DFT results

With RPBE//rev-vdW-DF2, we obtain for the surface reaction SiBr$_{3}$I(a) → SiBr$_{2}$I(a) + Br(a) on the Si termination of hexagonal MoSi$_{2}$(10$\bar{1}$1) (remark: not checked against measurements; the surface itself rearranges) a ΔE$_{rxn}$ (species adsorbed separately) of -0.61 eV.

With r²SCAN+rVV10, we obtain for the reaction H* + H* → H2(g) (recombinative desorption) at the two atoms of one dimer (Si-H and Si-H) on H-covered Si(001)-2×1, with one Ge atom in the nearest like top site that isn't bonded to the site (2.36 nm² cell) (remark: not checked against measurements) a reaction energy with products at infinite separation of 2.22 eV, a reaction energy to the adsorbed products, before desorption of 2.18 eV and an energy required to desorb the gaseous product of 0.04 eV.

With optB88-vdW//r²SCAN+rVV10, we obtain for the reaction Ta(NMe2)5 → C10H29N5Ta* + H* (by C-H scission; Ta(NMe2)5 = pentakis(dimethylamido)tantalum) at a full inhibitor layer of acetic acid (bound by AcOH → C2H3O2* + ½ H2; 7.6 per nm²), less one molecule per cell, on bare Ru(0001) surface (supercell area of 1.57 nm²) (remark: not checked against measurements; a product has no bond to the surface, and might desorb) a ΔE$_{r}$ for forming the adsorbed products from the non-interacting reactants of 0.08 eV.

With ωB97M-V//r²SCAN+rVV10, we obtain for the reaction [C2H5O]* + HfCl4 → Cl* + [C2H5O]HfCl3 at a full inhibitor layer of ethanol (bound by EtOH + OH* → C2H5O* + H2O; 5.4 per nm²) on amorphous Al$_{2}$O$_{3}$ surface with an OH density of 7.2 nm⁻² (supercell area of 1.11 nm²) (remark: not checked against measurements; one patch of a glass that a learned potential made; the slab has a lower form) a ΔE$_{rxn}$ (separated reactants → separated products) of -0.32 eV.

With RPBE//r²SCAN+rVV10, we obtain for the etch step (*C)SiH3 + H(g) → *C• + SiH4(g) (H• breaking the last Si-C back bond, from the Si side; once the site has reacted with 2 H2) on (0001) face of 4H-SiC with one hydrogen atom bonded to every surface silicon atom (in-plane cell area of 0.98 nm²) (remark: not checked against measurements; may include the relief of strain in an etched pit; on the hexagonally stacked one of this polytype's two terraces; other bonds change too) a ΔE (separated reactants → separated products) of -2.81 eV, a reaction energy ΔE$_{r}$ (free reactants to adsorbed products, desorption excluded) of -2.68 eV and an E$_{des}$ of the gaseous product of -0.13 eV.

With r²SCAN+rVV10//rev-vdW-DF2, we obtain for the reaction SiI3* → SiI2* + I* on Si-terminated Mo3Si(110) (remark: not checked against measurements) a ΔE$_{rxn}$ (species adsorbed separately) of -0.03 eV.

Calculations on the reaction [CH3O]* + Mo(NtBu)2(NMe2)2 → NMe2* + [CH3O]Mo(NtBu)2(NMe2) (Mo(NtBu)2(NMe2)2 = bis(tert-butylimido)bis(dimethylamido)molybdenum) at a full inhibitor layer of trimethoxy(propyl)silane (bound by Si(nPr)(OMe)3 → SiC5H13O2* + CH3O*; 1.7 per nm²), less one molecule per cell, on clean TiN(100) surface (supercell area of 1.78 nm²) with rev-vdW-DF2//r²SCAN+rVV10 (remark: not checked against measurements; the separated products may be too high) yield a ΔE$_{rxn}$ (separated reactants → separated products) of 0.37 eV.

Calculations on the reaction PhSH → S* + C6H5* + H* (in which further bonds part too; PhSH = benzenethiol) on bare Mo(110) surface (supercell area of 1.12 nm²) with RPBE//r²SCAN+rVV10 (remark: not checked against measurements; other bonds change too) yield a ΔE$_{r}$ for forming the adsorbed products from the non-interacting reactants of -3.94 eV.

With r²SCAN+rVV10//rev-vdW-DF2, we obtain for the reaction CHOH* → COH* + H* on Si-terminated Mo5Si3(110) (remark: not checked against measurements) a ΔE$_{rxn}$ (species adsorbed separately) of -0.58 eV.

Calculations on the reaction [CHO2]* + MoO2Cl2 → Cl* + [CHO2]MoO2Cl at a full inhibitor layer of HCOOH (bound by HCOOH + NH2* → CHO2* + NH3; 4.3 per nm²), less one molecule per cell, on amorphous Si$_{3}$N$_{4}$ with surface densities of 4.3 NH$_{2}$ and 4.3 NH per nm² (supercell area of 1.16 nm²) with rev-vdW-DF2//r²SCAN+rVV10 (remark: not checked against measurements; its edge-sharing tetrahedra may be unusually reactive; one patch of a glass that a learned potential made; the slab has a lower form) yield a ΔE$_{r}$ for forming the adsorbed products from the non-interacting reactants of -0.01 eV.

Calculations on the splitting of an adsorbed O$_{2}$ molecule into 2 O adatoms on O-precovered Ir(111), initial O coverage 5.8 nm⁻² (A = 1.03 nm²) with rev-vdW-DF2 (remark: not checked against measurements) yield a ΔE$_{rxn}$ (species adsorbed separately) of -1.80 eV.

With rev-vdW-DF2, we obtain for the reaction Ti(N(CH3)2)* + H* → Ti* + HN(CH3)2* on Si-terminated C54-TiSi2(111) (remark: this method puts whole depositions too far uphill) a ΔE$_{rxn}$ (species adsorbed separately) of 0.68 eV.